DFT results

[sX-LDA] Sc₂Se₂S [R3m]: computed band gap E_g = 1.96 eV
[OFR2] spinel CdAl2O4 [Fd-3m], at 4 GPa: conduction-band effective mass = 0.31 m₀
[HISS+SOC] Cd₂Pb₃S₅ [I4/mmm], -0.75% biaxial strain in the (100) plane: computed minimum direct band gap = 0.849 eV, hole effective mass (harmonic mean over directions) = 0.212 m₀
[PBEsol] ZnHg₃Mg₂S₆ [P3m1]: Debye temperature from elastic constants = 211.7 K
[rigid-ion Morse (force field)] Al₄BaO₇ [C2/c], +1.2% uniaxial strain along [001]: strain energy E_s = 0.669 meV atom⁻¹, tension-positive uniaxial stress = 1.374 GPa
[LDA] Ni₄CoPtFe₂ [P4/mmm]: V/N = 10.9 Å³ per atom
[rVV10] C₃H₉ClSi [P2₁/m], +1.8% shear strain between [001] and [010] (remark: doubtful): hole effective mass (harmonic mean over directions) = 1.904 m₀
[r2SCAN+D3(BJ)] CaGe₂ [P4₂/mnm]: D(E) averaged from about 0.2 eV below to about 0.2 eV above E_F = 0.279 states/eV per atom
[MS2] In₆P₃AsSb₂ [P3m1], +1% uniaxial strain along [0001]: computed band gap E_g = 0.00 eV
[r2SCAN] Fe₂RuSr₃O₉ [P3̄m1], -1% biaxial strain in the (11-20) plane: out-of-plane strain normal to (112̄0) = 0.589 %
[PET-OMat-S (machine-learned potential)] SnMg₅S₅Se [Pm] (remark: without LO-TO splitting): top zone-centre optical mode = 346 1/cm
[MACE-MPA-0 (machine-learned potential)] HfCo₂NiO₆ [R3], +0.8% biaxial strain in the (0001) plane: strain energy E_s = 1.088 meV atom⁻¹, mean biaxial stress (tension positive) = 2.056 GPa
[WC] Ni₂Co₃Mn₃ [Immm]: total magnetic moment per atom = 1.58 μB/atom
[rMS-RPBEl] CuAu₃ [I4/mmm]: D(E) averaged from about 0.2 eV below to about 0.2 eV above E_F = 0.266 states/eV per atom, Fermi-surface average of v_F = 11.45 10⁵ m/s, total-energy difference E − E_Pm3̄m = 7.05 meV atom⁻¹
[PBEsol] Pt₄MgCa₂Ge₃ [P4̄m2]: D(E) averaged from about 0.2 eV below to about 0.2 eV above E_F = 0.584 states/eV per atom, elastic modulus C11 = 119.3 GPa, elastic modulus C12 = 80.34 GPa, elastic modulus C13 = 113.8 GPa, elastic modulus C33 = 170.1 GPa, elastic modulus C44 = 37.83 GPa
[r2SCAN] HgZnCu₄Ge₂S₂Se₆ [Cm], +3% biaxial strain in the (001) plane: strain energy E_s = 13.64 meV atom⁻¹, mean biaxial stress (tension positive) = 3.398 GPa